At the r²SCAN level, K4NiO4 (P42/nmc) shows a calculated energy gap of 0.32 eV. At the r²SCAN+D4 level, orthorhombic Si₂H₆S (Pnn2, #34) shows a total magnetic moment per atom of 0.00 Bohr magnetons per atom.